DFT results

orthorhombic Na₂FeH₂P₂O₆ (Pnma) / HSE06 / maximum absolute site-projected moment within Fe spheres: 3.50 μB